{"compound": "wurtzite zinc(II) oxide", "system": "interstitial B (B_i) diffusion, path: the lowest for long-range travel within one plane, charge +3", "method": "HSE06", "remark": "not checked against measurements", "ΔP_min, lowest principal value of the transition-state elastic dipole tensor less the orientational average of the ground-state one (P > 0 for expansion) [eV]": -4.8, "intermediate principal component of the activation elastic dipole, saddle point minus orientation-averaged ground state (positive if it expands the crystal) [eV]": -4.2, "largest principal value of the saddle-point elastic dipole tensor relative to the orientationally averaged ground-state dipole tensor (positive for lattice expansion) [eV]": 2.0}
{"compound": "single Rh adatom on the Rh_0.75Ir_0.25 surface alloy on Rh(111) (alloyed in the top layer only)", "method": "r2SCAN+rVV10", "remark": "not checked against measurements; the program warned about an electronic state; the slab's magnetism may be an artefact; the added element's arrangement is assumed", "lowest hopping diffusion barrier [eV]": 0.392}
{"compound": "the reaction MoCl5(g) + 5/6 B2H6(g) → Mo(s) + 5/3 BCl3(g) + 5/2 H2(g)", "method": "CCSD(T) with measured sublimation enthalpies", "reaction enthalpy ΔH at T = 298 K [eV]": -3.39}
{"compound": "removal of a neutral OH fragment from Fe(OH)2⁺ in vacuum to leave Fe(OH)⁺", "method": "ωB97M-V//ωB97X-D3(BJ)", "remark": "not checked against measurements", "dissociation energy D_0 [eV]": 2.93}
{"compound": "InGaZnO4", "space_group": "P2/m", "system": "N on O's site next to interstitial H, Ga and Zn ordered in rows, charge 0, on the O site with 2 Ga at 1.90 Å and 2 Zn at 1.99 to 2.34 Å", "method": "r2SCAN", "Bader partial charge q on one zinc atom lying 2.0 Å from the defect center [e]": 1.29, "average Bader charge of 2 Ga atoms 2.0 Å from the defect center [e]": 1.87, "Bader partial charge q on one oxygen atom lying 2.4 Å from the defect center [e]": -1.28, "average Bader charge of 2 O atoms 2.5 Å from the defect center [e]": -1.31, "Bader partial charge q on one indium atom lying 2.8 Å from the defect center [e]": 1.91, "Bader partial charge q on one zinc atom lying 3.1 Å from the defect center [e]": 1.33}
{"compound": "amorphous ternary oxide containing indium and zinc in a mole ratio of 1 to 2", "system": "O atom (bonded to 3 In and 1 Zn; 3.75 Å from the defect) at an O vacancy (charge +2; the missing O was bonded to 3 In and 1 Zn; nearest metals In at 2.3 Å, Zn at 2.5 Å, In at 2.7 Å, In at 3.2 Å and In at 3.3 Å)", "method": "r2SCAN", "remark": "such values missed their lab check; a learned potential made the glass", "¹⁷O C_Q [MHz]": 4.82, "quadrupolar asymmetry parameter η_Q": 0.07}
{"compound": "clean Si(100)-p(2×2) with buckled dimers", "system": "C atom (in C2H5S; bonded to 3 H and C) of reacted EtSH (split into C2H5S (on Si) and H (on Si)), adsorption density 0.85 nm⁻²", "method": "r2SCAN on r2SCAN+rVV10 geometries", "remark": "other products may be lower", "atoms-in-molecules (AIM) charge on C in the ground state [e]": 0.03, "C Bader charge (core-hole state, incl. hole charge) [e]": -1.07, "adsorbate Bader electron gain in the core-hole state (overstates charge transfer)": 0.18}
{"compound": "niobium disilicide(10-11) slab", "space_group": "P6422, No. 181", "system": "outer planes as cut: Si/NbSi/Nb/NbSi at depths of 0.0/0.5/1.1/1.7 Å", "method": "optB88-vdW//rev-vdW-DF2", "remark": "not checked against measurements", "surface energy (at mid-range chemical potentials) [J m-2]": 2.10}
{"compound": "aqueous conversion of [BiCl(H2O)7]²⁺ (dodecahedral, singlet) to [BiCl(H2O)5]²⁺ (pentagonal pyramidal, singlet)", "system": "balancing H2O in the liquid state", "method": "r2SCAN-D4/SMD//B3LYP-D4 with no outer waters", "remark": "not checked against measurements", "standard Gibbs energy change at 25 °C [kJ mol⁻¹]": 15.6}
{"compound": "substitutional H on the S site in freestanding 1T-PtS2 monolayer", "method": "HSE06", "remark": "a hybrid suits the metal reservoir poorly; not checked against measurements", "charge-neutral formation energy with respect to H2 gas and α-sulfur [eV]": 1.98}
{"compound": "Ni-terminated δ-Ni2Si(001) with a flat, clean surface", "system": "termination with the outermost layer 0.64 Å above the (Si) layer beneath it, primitive surface unit cell", "method": "r2SCAN", "remark": "not checked against measurements", "probability of electron reflection into another band": 0.15}
{"compound": "SiH2Cl2* → SiHCl2* + H* on the Si-terminated tetragonal WSi2(112) surface", "method": "rev-vdW-DF2", "remark": "this method missed its lab check", "activation energy from the adsorbed reactant [eV]": 0.25, "apparent activation energy relative to the gas-phase reactant [eV]": -0.13}
{"compound": "reaction AlH2(Cp)* → AlH2* + (Cp)* on Al-terminated γ-TiAl(110)", "method": "rev-vdW-DF2", "remark": "this method missed its lab check; a bond is so stretched that an adsorbate may be little more than its pieces", "activation energy from the adsorbed reactant [eV]": 0.76}
{"compound": "AlCl3 adsorbed on fluorinated bixbyite Y2O3(111), with 3.1 bridging F per nm²", "system": "coverage 0.52 per nm², intact", "method": "rev-vdW-DF2//r2SCAN+rVV10", "remark": "not checked against measurements; counts from the monomer, though the vapour can be largely dimers", "ΔE_ads (negative means binding) [eV]": -3.18}
{"compound": "clean Cu(111) surface", "system": "surface Cu atom (bonded to 9 Cu, and to As of the adsorbate; 0.1 Å above the adsorbate-free surface's top heavy atom) beside intact adsorbed AsH3, adsorption density 1.14 nm⁻²", "method": "r2SCAN on r2SCAN+rVV10 geometries", "atoms-in-molecules (AIM) charge on Cu in the ground state [e]": 0.01, "Cu Bader charge (core-hole state, incl. hole charge) [e]": 0.52}
{"compound": "BHOC(CH3)(CHC(CH3)(O))(ads) on Ir(111)", "method": "r2SCAN+rVV10//rev-vdW-DF2", "remark": "the same calculation in rev-vdW-DF2 missed its lab check; some starts fell apart, so it may be short-lived", "reaction energy of formation from gaseous BH3, H2O, CH4 and H2 [eV]": 2.20}
{"compound": "perovskite SrZrO3", "system": "(001) film at 0% biaxial strain, space group Pnma", "method": "r2SCAN+rVV10", "remark": "not checked against measurements", "strain energy E_strain relative to the zero-stress cell [meV per formula unit]": 0.2, "⟨σ_∥⟩ (tension positive) [GPa]": 0.1}
{"compound": "gaseous RhBr(CO)3", "system": "name: bromotricarbonylrhodium", "method": "ωB97M-V//ωB97X-D3(BJ)", "spin multiplicity of the ground state": 1}
{"compound": "amorphous Al2O3 surface with an OH density of 7.2 nm⁻²", "system": "reaction OH* + nPrCOOH → C4H7O2* + H2O (nPrCOOH = butanoic acid), 1.11 nm² supercell, gas pressure 10 Pa", "method": "transition-state theory on rev-vdW-DF2//r2SCAN+rVV10", "remark": "this method missed its lab check on sticking probabilities; one patch of a glass that a learned potential made; the slab has a lower form; with estimated vibrations", "E_a(from adsorbed state, 250 °C) in the Arrhenius rate law [eV]": 0.53, "log10 of the forward rate constant from the adsorbed state (s⁻¹) at 250 °C": 7.7, "log k_b (base 10, backward reaction, s⁻¹) at 250 °C": 11.6, "log10 γ (γ = reaction probability per collision) at 250 °C": 0.0}
{"compound": "near-interface Ge DB (three Ge back bonds) with extra H in Al2O3/Ge(001)", "system": "0.3 Å beneath the top (001) surface of Ge in contact with Al2O3, interface 1", "method": "r2SCAN", "remark": "one site in one model; includes a wider rearrangement of the stack; a lower structure may be missing; not checked against measurements", "binding energy E_b (> 0 if bound) with respect to the H interstitial 6.8 Å deep in Ge, for E_F at the Ge VBM [eV]": 0.62, "binding energy E_b vs. H_i located 6.8 Å into the Ge (E_F at mid-gap of Ge, positive = bound) [eV]": 0.88, "BE vs. interstitial H at depth 6.8 Å in Ge (E_F at Ge CB edge, positive = bound) [eV]": 0.96}
{"compound": "Hf(NEt2)4 adsorbed on β-Si3N4(0001) with 6.0 F and 6.0 NH per nm²", "system": "molecular adsorption, coverage 0.67 nm⁻²", "method": "ωB97M-V//r2SCAN+rVV10", "remark": "not checked against measurements", "ΔE_ads (negative means binding) [eV]": -0.96}
{"compound": "tungsten monocarbide", "space_group": "P-6m2, No. 187", "system": "free-standing 0.46 nm diameter [10-10] nanowire, 8-atom W4C4 repeat unit", "method": "RPBE on rescaled r2SCAN geometries", "remark": "this method missed its lab check on elements' work functions; partly reconstructed from the ideal cut; counted from a Fermi level inside its gap", "work function Φ [eV]": 4.89}
{"compound": "CO⁺ + W(CO)3(N2) + 2e⁻ fragmentation channel of gas-phase W(CO)4(N2) under electron impact", "method": "ωB97M-V//ωB97X-D3(BJ)", "remark": "not checked against measurements", "thermochemical onset at 0 K [eV]": 16.02}
{"compound": "otherwise clean Ge(001)-2×1, strained by −1.5% in its plane", "system": "reaction H* + H* → H2(g) (recombinative desorption) at the two atoms of one dimer (Ge-H and Ge-H), 2.48 nm² cell", "method": "rev-vdW-DF2//r2SCAN+rVV10", "remark": "not checked against measurements; other bonds change too; the surface rearranged as it relaxed", "reaction energy to the separated products [eV]": 0.80, "ΔE_r to the adsorbed product state, prior to desorption [eV]": 0.74, "energy cost of desorbing the gaseous product from the surface [eV]": 0.06}
{"compound": "an O vacancy in amorphous In-Zn oxide (In:Zn = 1:1)", "system": "162-atom sample no. 3", "method": "HISS", "remark": "a learned potential made the glass; not checked against measurements", "CTL (+2/0) depth from the CBM, most stable site at each charge [eV]": -0.16}
{"compound": "Te + Lu system (two neutral atoms in free space)", "system": "lowest electronic state found, classical scattering, repulsive part of the potential, vs. center-of-mass energy", "method": "scalar-relativistic r2SCAN", "remark": "not checked against measurements", "momentum-transfer cross section at 100 eV [Å²]": 5.67, "momentum-transfer cross section at 300 eV [Å²]": 3.61, "momentum-transfer cross section at 1000 eV [Å²]": 2.05, "momentum-transfer cross section at 3000 eV [Å²]": 1.15}
{"compound": "Cd3In", "space_group": "Pm-3m, No. 221", "system": "relaxed using the r2SCAN functional", "method": "PBEsol + Boltzmann transport with a constant mean free path", "remark": "the same calculation in r2SCAN missed its lab check; the lattice has imaginary phonons at 295 K in one or more functionals", "1/(e·abs(mean R_H)) at 295 K [×10²² cm⁻³]": 24.4, "Hall mobility at 295 K divided by the mean free path in nm [cm² V⁻¹ s⁻¹]": 0.296}
{"compound": "H2O adsorbed on hydroxylated monoclinic HfO2(-111), with 2.3 terminal OH, 2.3 bridging OH and 2.3 H2O per nm²", "system": "molecular adsorption, coverage 0.76 nm⁻²", "method": "rev-vdW-DF2//r2SCAN+rVV10", "remark": "not checked against measurements", "ΔE_ads (negative means binding) [eV]": -0.92}
{"compound": "transition state in the aqueous oxidation of the Ge-H bond of GeH3-H by HO2⁻", "system": "3 further explicit waters, etchant at 1 mol/L, one-step oxidation; at this point: Ge-O forms, H-O forms, Ge-H breaks, O-O breaks and H transfer", "method": "B3LYP-D4/C-PCM", "interatomic distance r(Ge-H) for the bond to the departing group [Å]": 1.656, "magnitude of the imaginary wavenumber [cm^-1]": 780, "Ge-O distance (forming bond) [Å]": 2.747, "angle of the bond being formed to the leaving-group bond [degrees]": 18}
{"compound": "the gas-phase reaction AsH2(nPr) → AsH + C3H8", "method": "PBE0-D3(BJ)", "magnitude of the imaginary frequency at the transition state [cm^-1]": 367, "r‡(As···H), breaking [Å]": 1.645, "r‡(As···C), breaking [Å]": 2.346, "TS C-H bond distance (bond being made) [Å]": 1.290}
{"compound": "aqueous cleavage of the Sn-O bond of Sn(OH)3-OIn(OH)2(H2O) (a cluster model of an oxide of In, Ga, Zn or Sn, such as IGZO or ITO) by H2O2 (keeping its O-O bond)", "system": "3 additional explicit water molecules, 1 M etchant, pathway in which the metal first binds the incoming group", "method": "ωB97M-V/C-PCM//B3LYP-D4", "remark": "this method missed its lab check; in ωB97M-V/SMD it lies below a neighboring minimum, so is no barrier from that side; includes the metal's uptake of water; the metal may hold too few waters; forms with a further bridge, which can be much lower, were left out", "G(TS2) − G(separated reactants) for H transfer at 25 °C [kJ mol⁻¹]": -99.8}
{"compound": "rutile titania", "system": "B_i", "method": "HSE06", "remark": "a lower state may be missing; the host's gap is unsure; this method missed its lab check", "trap level E_t − E_v (3+/2+) [eV]": 3.18, "trap depth E_c − E_t (3+/2+) [eV]": 0.23}